Computed values

- α-cristobalite SiO2(101) with 4.9 NH2 per 100 Å², etch step (*O)3SiF + HF(g) + NH3(g) → (*O)2SiF2 + *OH + NH3(g) (HF breaking the Si-O back bond, with NH3 as the proton's relay), 1.63 nm² cell: rev-vdW-DF2//r2SCAN+rVV10 (remark: not checked against measurements; a better way to the gas may need less; the surface is metastable, as it has a lower form) desorption energy of the gas-phase product 0.39 eV